{"formula": "one Ga atom on free-standing monolayer 1T-ZrS2 with two S vacancies, one in each face and as close as they can be", "case": "where it lands, in a periodic sheet of 46 atoms", "xc": "HSE06+rVV10 on r2SCAN+rVV10 geometries", "remark": "the spin state depends on the k-mesh", "E_HOMO − E_vac (atom side) [eV]": -5.16, "bottom empty electronic level, measured from the vacuum level on the side where the atom sits [eV]": -4.85}
{"formula": "single Cs atom on freestanding monolayer 1H-WSe2 with an O_Se substitutional defect in the upper face", "case": "at its adsorption site for approach from above, sheet supercell of 81 atoms", "xc": "HSE06+rVV10 on r2SCAN+rVV10 geometries", "remark": "the spin state depends on the k-mesh", "E_HOMO − E_vac (atom side) [eV]": -3.08, "bottom empty electronic level, measured from the vacuum level on the side where the atom sits [eV]": -2.84}
{"formula": "single Zn adatom on suspended single-layer 1H-MoS2 in which one vertical S pair is replaced by O", "case": "adsorbed state, 81-atom supercell of the sheet", "xc": "r2SCAN+rVV10", "E_HOMO − E_vac (atom side) [eV]": -5.63, "bottom empty electronic level, measured from the vacuum level on the side where the atom sits [eV]": -4.54}
{"formula": "isolated Ti atom on defective free-standing ML 1H-MoTe2 (one V_Te, upper Te sublayer)", "case": "at its adsorption site for approach from above, sheet supercell of 62 atoms", "xc": "r2SCAN+rVV10", "E_HOMO − E_vac (atom side) [eV]": -4.84, "bottom empty electronic level, measured from the vacuum level on the side where the atom sits [eV]": -3.80}
{"formula": "1T-HfSe2 monolayer, free-standing, with adjacent upper-face and lower-face Se vacancies at minimum separation and one Re atom", "case": "adsorbed state, 46-atom supercell of the sheet", "xc": "HSE06+rVV10 on r2SCAN+rVV10 geometries", "E_HOMO − E_vac (atom side) [eV]": -5.76, "bottom empty electronic level, measured from the vacuum level on the side where the atom sits [eV]": -4.74}
{"formula": "single Ga atom on freestanding monolayer 1H-WSe2 with one W and three adjacent Se atoms removed from the upper face", "case": "at its adsorption site for approach from above, sheet supercell of 77 atoms", "xc": "r2SCAN+rVV10", "E_HOMO − E_vac (atom side) [eV]": -4.88, "bottom empty electronic level, measured from the vacuum level on the side where the atom sits [eV]": -4.47}